DFT results

formula & symmetry & theory & result \\
\hline
C$_{7}$H$_{5}$MnNO$_{5}$ & P2$_{1}$/c & r2SCAN+rVV10 & n(C 2p) per atom summed over filled states 2.3; occupied C 2p band center relative to the valence band maximum -6.27 eV; n(O 2p) per atom summed over filled states 4.8; occupied O 2p band center relative to the valence band maximum -5.01 eV \\
C$_{12}$H$_{9}$F$_{6}$N$_{4}$P & P2$_{1}$ & r2SCAN+rVV10 & n(C 2p) per atom summed over filled states 2.7; occupied C 2p band center relative to the valence band maximum -4.46 eV; n(H 1s) per atom summed over filled states 0.7; occupied H 1s band center relative to the valence band maximum -5.62 eV; n(P 3p) per atom summed over filled states 0.8; occupied P 3p band center relative to the valence band maximum -7.24 eV \\
La5Rh15B4 & P4/mmm & r2SCAN & n(La 5d) per atom summed over filled states 2.1; occupied La 5d band center relative to the Fermi level -2.68 eV; n(La 4f) per atom summed over filled states 0.3; occupied La 4f band center relative to the Fermi level -1.90 eV; n(Rh 4d) per atom summed over filled states 8.2; occupied Rh 4d band center relative to the Fermi level -2.31 eV \\
HgTl$_{2}$Pb$_{2}$ & I4/mmm & r2SCAN & n(Pb 6s) per atom summed over filled states 1.8; occupied Pb 6s band center relative to the Fermi level -8.11 eV; n(Pb 6p) per atom summed over filled states 2.1; occupied Pb 6p band center relative to the Fermi level -2.64 eV \\
Pd2PtBi2 & R-3m & r2SCAN & n(Bi 6p) per atom summed over filled states 3.0; occupied Bi 6p band center relative to the Fermi level -3.57 eV \\
MgRuBi & P4/nmm & r2SCAN & n(Ru 4d) per atom summed over filled states 7.8; occupied Ru 4d band center relative to the Fermi level -2.08 eV; n(Bi 6s) per atom summed over filled states 1.8; occupied Bi 6s band center relative to the Fermi level -11.64 eV; n(Bi 6p) per atom summed over filled states 3.7; occupied Bi 6p band center relative to the Fermi level -3.58 eV \\
Hf4Ru2In5 & P2/m & r2SCAN & n(Hf 5d) per atom summed over filled states 3.0; occupied Hf 5d band center relative to the Fermi level -2.36 eV; n(Ru 4d) per atom summed over filled states 7.3; occupied Ru 4d band center relative to the Fermi level -2.63 eV; n(In 5s) per atom summed over filled states 1.1; occupied In 5s band center relative to the Fermi level -5.85 eV \\
CsRb$_{2}$ZnH$_{5}$ & I4/mcm & r2SCAN & n(Cs 5p) per atom summed over filled states 6.0; occupied Cs 5p band center relative to the valence band maximum -8.21 eV; n(Rb 4p) per atom summed over filled states 6.0; occupied Rb 4p band center relative to the valence band maximum -11.03 eV; n(Zn 3d) per atom summed over filled states 10; occupied Zn 3d band center relative to the valence band maximum -5.82 eV \\
KTl2HoCl6 & R-3 & r2SCAN+rVV10 & n(Cl 3p) per atom summed over filled states 5.5; occupied Cl 3p band center relative to the valence band maximum -1.43 eV \\
In$_{2}$GeS & I-42d & r2SCAN+rVV10 & n(In 5s) per atom summed over filled states 1.1; occupied In 5s band center relative to the valence band maximum -5.40 eV; n(In 5p) per atom summed over filled states 1.6; n(Ge 4s) per atom summed over filled states 1.3; occupied Ge 4s band center relative to the valence band maximum -8.04 eV; n(Ge 4p) per atom summed over filled states 3.1 \\
LaSc$_{2}$In$_{3}$ & P4/mmm & r2SCAN & n(In 5s) per atom summed over filled states 1.2; occupied In 5s band center relative to the Fermi level -5.81 eV; n(In 5p) per atom summed over filled states 2.3; occupied In 5p band center relative to the Fermi level -2.32 eV \\
C$_{2}$H$_{6}$N$_{8}$O$_{5}$ & P-1 & r2SCAN+rVV10 & n(C 2p) per atom summed over filled states 2.7; occupied C 2p band center relative to the valence band maximum -4.97 eV; n(H 1s) per atom summed over filled states 0.5; occupied H 1s band center relative to the valence band maximum -7.06 eV; n(O 2p) per atom summed over filled states 4.5; occupied O 2p band center relative to the valence band maximum -2.85 eV \\
Na$_{2}$UPuBr$_{8}$ & P2/m & r2SCAN+U & n(U 6d) per atom summed over filled states 1.7; n(U 5f) per atom summed over filled states 3.2; occupied U 5f band center relative to the valence band maximum -0.21 eV; n(Pu 6d) per atom summed over filled states 1.8; n(Pu 5f) per atom summed over filled states 5.3; occupied Pu 5f band center relative to the valence band maximum -1.88 eV \\
Ti$_{2}$Pd$_{2}$InSb & I-42d & r2SCAN & n(In 5p) per atom summed over filled states 2.6; occupied In 5p band center relative to the valence band maximum -2.01 eV; n(Sb 5s) per atom summed over filled states 1.6; occupied Sb 5s band center relative to the valence band maximum -10.03 eV; n(Sb 5p) per atom summed over filled states 3.7; occupied Sb 5p band center relative to the valence band maximum -3.43 eV \\
BaPbF$_{6}$ & R-3m & r2SCAN & n(Ba 5p) per atom summed over filled states 6.0; occupied Ba 5p band center relative to the valence band maximum -8.42 eV; n(Pb 6s) per atom summed over filled states 0.8; occupied Pb 6s band center relative to the valence band maximum -5.82 eV; n(Pb 6p) per atom summed over filled states 0.7; occupied Pb 6p band center relative to the valence band maximum -2.66 eV \\
LaAu$_{2}$In$_{3}$ & C2/m & r2SCAN & n(In 5s) per atom summed over filled states 1.2; occupied In 5s band center relative to the Fermi level -5.53 eV; n(In 5p) per atom summed over filled states 2.1; occupied In 5p band center relative to the Fermi level -3.11 eV \\
PrAlO3 & Pm-3m & r2SCAN & n(Pr 5d) per atom summed over filled states 1.2; occupied Pr 5d band center relative to the valence band maximum -2.92 eV; n(Al 3p) per atom summed over filled states 0.6; occupied Al 3p band center relative to the valence band maximum -4.27 eV; n(O 2p) per atom summed over filled states 5.1; occupied O 2p band center relative to the valence band maximum -2.50 eV \\
C$_{6}$H$_{22}$CuN$_{4}$O$_{8}$ & P-1 & r2SCAN+rVV10 & n(C 2p) per atom summed over filled states 2.4; occupied C 2p band center relative to the valence band maximum -6.42 eV; n(O 2p) per atom summed over filled states 4.9; occupied O 2p band center relative to the valence band maximum -4.33 eV \\
Sr3Ce2PuN6 & C2/m & r2SCAN & n(Ce 5d) per atom summed over filled states 1.7; occupied Ce 5d band center relative to the valence band maximum -2.35 eV; n(Ce 4f) per atom summed over filled states 0.9; occupied Ce 4f band center relative to the valence band maximum -1.33 eV; n(Pu 6d) per atom summed over filled states 1.7; occupied Pu 6d band center relative to the valence band maximum -2.40 eV \\
Mg$_{3}$WN$_{3}$ & Cmcm & r2SCAN & n(W 5d) per atom summed over filled states 4.3; occupied W 5d band center relative to the Fermi level -3.88 eV; n(N 2p) per atom summed over filled states 4.7; occupied N 2p band center relative to the Fermi level -4.09 eV \\
La$_{2}$Rh$_{6}$Sb & C2/m & r2SCAN & n(La 5d) per atom summed over filled states 2.1; occupied La 5d band center relative to the Fermi level -2.55 eV; n(La 4f) per atom summed over filled states 0.2; occupied La 4f band center relative to the Fermi level -1.72 eV; n(Rh 4d) per atom summed over filled states 8.3; occupied Rh 4d band center relative to the Fermi level -2.36 eV \\
Ca2Fe2O7 & Imma & r2SCAN+U & n(Fe 3d) per atom summed over filled states 5.6; occupied Fe 3d band center relative to the Fermi level -5.57 eV; n(O 2p) per atom summed over filled states 5.0; occupied O 2p band center relative to the Fermi level -2.41 eV \\
Ta$_{2}$Ni$_{21}$B$_{6}$ & Fm-3m & r2SCAN & n(Ta 5d) per atom summed over filled states 4.0; occupied Ta 5d band center relative to the Fermi level -3.46 eV; n(Ni 3d) per atom summed over filled states 8.8; occupied Ni 3d band center relative to the Fermi level -2.31 eV; n(B 2p) per atom summed over filled states 2.8; occupied B 2p band center relative to the Fermi level -4.89 eV \\
MoCo3Al2 & P4/mmm & r2SCAN & n(Mo 4d) per atom summed over filled states 5.3; occupied Mo 4d band center relative to the Fermi level -2.96 eV; n(Co 3d) per atom summed over filled states 7.9; occupied Co 3d band center relative to the Fermi level -2.41 eV; n(Al 3p) per atom summed over filled states 2.4; occupied Al 3p band center relative to the Fermi level -4.40 eV \\
Ba2Ir4GaGe4 & Cmcm & r2SCAN & n(Ga 4p) per atom summed over filled states 2.1; occupied Ga 4p band center relative to the Fermi level -3.21 eV; n(Ge 4s) per atom summed over filled states 1.5; occupied Ge 4s band center relative to the Fermi level -8.91 eV; n(Ge 4p) per atom summed over filled states 2.9; occupied Ge 4p band center relative to the Fermi level -3.46 eV \\
Ca$_{2}$CuAuAs$_{2}$ & P-6m2 & r2SCAN & n(As 4p) per atom summed over filled states 4.6; occupied As 4p band center relative to the Fermi level -3.73 eV \\
Ba3Ca5 & R-3m & r2SCAN & n(Ba 5p) per atom summed over filled states 6.0; occupied Ba 5p band center relative to the Fermi level -14.47 eV \\
K2SrGaBr5 & Cmc21 & r2SCAN+rVV10 & n(K 3p) per atom summed over filled states 6.0; occupied K 3p band center relative to the valence band maximum -13.42 eV; n(Ga 4s) per atom summed over filled states 1.9; occupied Ga 4s band center relative to the valence band maximum -3.31 eV; n(Ga 4p) per atom summed over filled states 0.9; n(Br 4p) per atom summed over filled states 5.7 \\
Er$_{2}$Ni$_{21}$B$_{6}$ & Fm-3m & r2SCAN & n(Er 5d) per atom summed over filled states 2.5; occupied Er 5d band center relative to the Fermi level -3.12 eV; n(Ni 3d) per atom summed over filled states 8.8; occupied Ni 3d band center relative to the Fermi level -2.10 eV; n(B 2p) per atom summed over filled states 2.8; occupied B 2p band center relative to the Fermi level -4.74 eV \\
GdCrSO$_{6}$ & P-31c & r2SCAN+U & n(S 3p) per atom summed over filled states 1.3; occupied S 3p band center relative to the valence band maximum -7.95 eV; n(O 2p) per atom summed over filled states 4.9; occupied O 2p band center relative to the valence band maximum -3.73 eV \\
MgZn$_{2}$CrN$_{4}$ & Pmn2$_{1}$ & r2SCAN & n(Zn 3d) per atom summed over filled states 9.9; occupied Zn 3d band center relative to the valence band maximum -5.77 eV; n(Cr 3d) per atom summed over filled states 4.2; occupied Cr 3d band center relative to the valence band maximum -3.63 eV; n(N 2p) per atom summed over filled states 4.5; occupied N 2p band center relative to the valence band maximum -2.84 eV \\
HfNi5P2 & Immm & r2SCAN & n(Hf 5d) per atom summed over filled states 3.1; occupied Hf 5d band center relative to the Fermi level -3.35 eV; n(Ni 3d) per atom summed over filled states 8.8; occupied Ni 3d band center relative to the Fermi level -2.43 eV; n(P 3p) per atom summed over filled states 3.8; occupied P 3p band center relative to the Fermi level -5.88 eV \\